Simulation summary

When Mg2Rh2PdZn5 (P4/mbm) is calculated with r²SCAN, the absorptive part of the interband relative permittivity at 0.5 eV is 75, the absorptive part of the interband relative permittivity at 0.75 eV is 57, the absorptive part of the interband relative permittivity at 1 eV is 28, the absorptive part of the interband relative permittivity at 1.25 eV is 20, the absorptive part of the interband relative permittivity at 1.5 eV is 22 and the absorptive part of the interband relative permittivity at 2 eV is 14.
We ran r²SCAN on Ga2IrSc3 (P4/mmm) and found that its absorptive part of the interband relative permittivity at 3 eV is 12 and its absorptive part of the interband relative permittivity at 5 eV is 11.
When Mg5Pd4Al (P4/mmm) is calculated with r²SCAN, the absorptive part of the interband relative permittivity at 3 eV is 7.7 and the absorptive part of the interband relative permittivity at 5 eV is 3.6.
When Hf6IrAl2 (P-62m) is calculated with r²SCAN, the absorptive part of the interband relative permittivity at 3 eV is 16 and the absorptive part of the interband relative permittivity at 5 eV is 11.